Simulation summary

NaCu5S3 (P6322, no. 182) by r2SCAN => shear modulus 25 GPa, Young's modulus 64 GPa
Li2PrGe2 (I4/mmm, no. 139) by r2SCAN => density 4.99 g/cm³, energy above competing phases 8 meV/atom, states at Fermi level 0.24 per eV per atom
Ac4AsSe3 (Pm-3m, no. 221) by r2SCAN => calculated band gap 0.00 eV
BaLu2S4 (Pnma, no. 62) by HSE06 => calculated band gap 2.56 eV